Simulation summary

rhombohedral SnGaTe in No. 166 by r2SCAN+rVV10 → computed energy gap 0.00 eV